Computed values

According to r2SCAN, CGe2Sc4 [I4/mmm, tetragonal] has a per-atom electron population of the occupied Sc(3d) states of 1.7, an occupied Sc 3d band centre relative to E_F of -2.49 eV, a per-atom electron population of the occupied Ge(4s) states of 1.5, an occupied Ge 4s band centre relative to E_F of -8.49 eV, a per-atom electron population of the occupied Ge(4p) states of 3.5 and an occupied Ge 4p band centre relative to E_F of -2.21 eV.
According to r2SCAN, intermetallic Y8PtIn2 [C2/m, monoclinic] has a per-atom electron population of the occupied In(5p) states of 2.6 and an occupied In 5p band centre relative to E_F of -1.74 eV.
According to r2SCAN, intermetallic Ag8ZnGa6 [R-3, rhombohedral] has a per-atom electron population of the occupied Ga(4p) states of 2.3 and an occupied Ga 4p band centre relative to E_F of -3.52 eV.
According to r²SCAN+rVV10, CuInSeTe2Zr [Cmcm, orthorhombic] has a per-atom electron population of the occupied Cu(3d) states of 9.7, an occupied Cu 3d band centre relative to E_F of -2.92 eV, a per-atom electron population of the occupied In(5s) states of 1.8, an occupied In 5s band centre relative to E_F of -3.87 eV, a per-atom electron population of the occupied In(5p) states of 1.1 and a per-atom electron population of the occupied Zr(4d) states of 2.9.
At the r2SCAN level, Ca5PdO6 (calcium palladium oxide) [C2/m, monoclinic] shows a per-atom electron population of the occupied Pd(4d) states of 8.6, an occupied Pd 4d band centre relative to the VBM of -2.16 eV, a per-atom electron population of the occupied O(2p) states of 5.3 and an occupied O 2p band centre relative to the VBM of -2.11 eV.
At the r²SCAN+rVV10 level, C10H18N4O4S3 [P-1] shows a per-atom electron population of the occupied C(2p) states of 2.7, an occupied C 2p band centre relative to the VBM of -5.21 eV, a per-atom electron population of the occupied H(1s) states of 0.7, an occupied H 1s band centre relative to the VBM of -5.22 eV, a per-atom electron population of the occupied O(2p) states of 4.4 and an occupied O 2p band centre relative to the VBM of -4.34 eV.
According to r2SCAN, intermetallic YNi2CuGa4 [R-3m, rhombohedral] has a per-atom electron population of the occupied Y(4d) states of 2.1, an occupied Y 4d band centre relative to E_F of -2.17 eV, a per-atom electron population of the occupied Ni(3d) states of 8.9, an occupied Ni 3d band centre relative to E_F of -1.95 eV, a per-atom electron population of the occupied Cu(3d) states of 9.7 and an occupied Cu 3d band centre relative to E_F of -3.88 eV.
At the r²SCAN+rVV10 level, Cs2KScSb2 [Ibam] shows a per-atom electron population of the occupied Sb(5s) states of 1.7, an occupied Sb 5s band centre relative to the VBM of -7.88 eV, a per-atom electron population of the occupied Sb(5p) states of 4.5 and an occupied Sb 5p band centre relative to the VBM of -1.02 eV.